DFT results

- neutral Cu atom interacting with a neutral Mo atom in vacuum, ΔE = E_pair − ΣE_atom, lowest electronic state identified: scalar-relativistic CCSD(T) (remark: not checked against measurements) interaction energy (2.2 Å apart) -1.166 eV